First-principles data

| Crystal | Symmetry | Case | Theory | Remark | Result |
|---|---|---|---|---|---|
| gas-phase reaction BiCl2(OSiMe3) → BiCl2 + OSiMe3 | - | - | a collision-limit estimate on ωB97M-V//PBE0-D3(BJ) | not checked against measurements | log10 of an upper bound on the high-pressure rate constant in s⁻¹ at 200 °C -15.7; log10 of an upper bound on the high-pressure rate constant in s⁻¹ at 300 °C -9.5; log10 of an upper bound on the high-pressure rate constant in s⁻¹ at 400 °C -5.2 |
| 4H-SiC | - | Si monovacancy, 4H polytype, charge -1, spin 3/2, on the hexagonal site of Si, about C3v symmetry, nucleus: Si with 4 C at 1.89 Å, 4.66 Å from the atom with the most spin, mean of 3 alike | HSE06 | the isotropic part lacks core polarization | eigenvalue of A(²⁹Si) closest to zero -1.03 MHz; intermediate-magnitude principal value of the ²⁹Si hyperfine tensor -1.07 MHz; ²⁹Si principal hyperfine coupling constant of largest magnitude -1.89 MHz |
| low-density a-InGaZnO4 (4.75 g/cm³) with interstitial H | - | S4 (168-atom structural model) | HISS + transition-state theory with r²SCAN prefactors | a learned potential made the glass; the activation energy is too high, to judge by measurements | base-10 logarithm of the defect diffusivity in cm²/s at 100 °C in the +1 charge state -22.0; base-10 logarithm of the defect diffusivity in cm²/s at 200 °C in the +1 charge state -17.7; base-10 logarithm of the defect diffusivity in cm²/s at 300 °C in the +1 charge state -15.0; base-10 logarithm of the defect diffusivity in cm²/s at 400 °C in the +1 charge state -13.0 |
| TaRuP (tantalum ruthenium phosphide) | Pnma, No. 62 | structure optimized with r2SCAN, axes chosen so that c > a > b | r²SCAN+SOC + Boltzmann transport with a constant mean free path | the same calculation in r2SCAN missed its lab check; a component's sign depends on the scattering that is assumed; so anisotropic that a polycrystal's value can lie far from the mean | ordinary low-field Hall coefficient R_H for B ∥ a at 295 K (negative for electrons) 12.8 ×10⁻¹⁰ m³/C; weak-field ordinary Hall coefficient at 295 K with the magnetic field along the b axis -1.22 ×10⁻¹⁰ m³/C; normal Hall coefficient at 295 K in a weak magnetic field parallel to c (negative for n-type conduction) -11.4 ×10⁻¹⁰ m³/C; ordinary Hall coefficient R_0 in the weak-field limit at 295 K, averaged over directions (negative for electron-like carriers) 0.057 ×10⁻¹⁰ m³/C |